r2SCAN predicts that the (110) surface of Ga2Se5 (I4/m) (remark: may be polar) has a surface energy γ of 0.48 J/m^2.